Calculated properties

[phonons alone in r²SCAN, at 300 K] rock salt HfN: mean free path of electrons at 300 K in r2SCAN = 4.4 nm